{"formula": "B2 ScMg", "xc": "r²SCAN", "density of states N(E) averaged over approximately EF ± 0.2 eV [states/eV per atom]": 1.066, "mean Fermi velocity ⟨vF⟩ [10⁵ m/s]": 3.611, "VRH shear modulus G [GPa]": 33.21, "isotropic Young's modulus in the Voigt–Reuss–Hill (VRH) scheme [GPa]": 82.19, "elastic constant C11 [GPa]": 70.00, "elastic constant C12 [GPa]": 43.23}
{"formula": "Cu3Au-type Pt3Sc", "xc": "GGA-PBE", "density of states N(E) averaged over approximately EF ± 0.2 eV [states/eV per atom]": 0.671, "mean Fermi velocity ⟨vF⟩ [10⁵ m/s]": 3.932}
{"formula": "AgMgPdSn", "sg": "No. 216", "case": "in the LiMgPdSn lattice", "xc": "optB88-vdW", "density of states N(E) averaged over approximately EF ± 0.2 eV [states/eV per atom]": 0.253, "mean Fermi velocity ⟨vF⟩ [10⁵ m/s]": 10.93}
{"formula": "cubic rhenium trioxide", "case": "10 GPa", "measured": "ReO3 (ReO3 type, Pm-3m) at ambient pressure: C11 570 GPa (single crystal, 303 K, free vibration resonance), C12 7 GPa (single crystal, 303 K, free vibration resonance); ReO3 (cubic, Pm-3m) at ambient pressure: shear modulus 125.76 GPa (293 K, Hill average from single-crystal elastic constants, resonance)", "xc": "GGA-PBEsol", "density of states N(E) averaged over approximately EF ± 0.2 eV [states/eV per atom]": 0.206, "mean Fermi velocity ⟨vF⟩ [10⁵ m/s]": 9.121, "VRH shear modulus G [GPa]": 137.1, "isotropic Young's modulus in the Voigt–Reuss–Hill (VRH) scheme [GPa]": 357.7, "elastic constant C11 [GPa]": 770.9, "elastic constant C12 [GPa]": 70.96}